[PET-MAD corrected by r²SCAN, by classical dynamics at 300 K] LiAlSi2O6 (Ibam, #72), temperature: 1200: linear thermal expansion at 300 K in dynamics under a potential corrected by DFT = 9.8 10⁻⁶/K
[r²SCAN+U] La2CrO2Br4 (P2_1, #4): volume = 25 Å³/atom
[PBEsol+DMFT at 600 K with a fixed double counting, paramagnetic] ScMn2FeIr4 (Cmmm, #65), double counting: fixed, kelvin: 600: paramagnet's gap by DMFT = 0.0 eV, paramagnet's largest lasting local moment along one axis by DMFT = 3.7 μB, largest instantaneous local moment along one axis by DMFT = 3.81 μB
[PBE] NaNbS2 (P6_3/mmc, #194): density = 4.13 g/cm³, energy above competing phases = -52 meV/atom, cohesive energy = 4.79 eV/atom
[PBE] YGa (Cmcm): bulk modulus = 67 GPa
[G0W0 from r²SCAN] CsP3O8 (P1, #1), start: r²SCAN: least direct gap by G0W0 from r2SCAN = 9.00 eV, excess of the least direct gap over the band gap by G0W0 from r2SCAN = 0.04 eV
[r²SCAN] KYP2O6 (P6_3/mmc, #194): formation energy = -2.8 eV/atom
[r²SCAN] GdZr2Ir3Sb3 (Imm2, #44): formation energy = -1.0 eV/atom
[r²SCAN] Yb5Ge3 (P6_3/mcm, #193): theoretical band gap = 0.0 eV
[r²SCAN] W2Ni3Si (R-3m, #166): largest atomic moment = 0.40 μB, magnetisation = 0.21 T, size of the spin polarisation at Fermi level = 6 %, lead of parallel spins over the best other order = 5 meV per magnetic atom
[HSEsol] GeSe2 (Fdd2, #43): theoretical band gap = 2.5 eV; vs lab value: GeSe2 (amorphous): optical gap 2.2 eV (optical absorption)
[HSE06] vacancy-ordered double perovskite K2TiCl6: theoretical band gap = 3.4 eV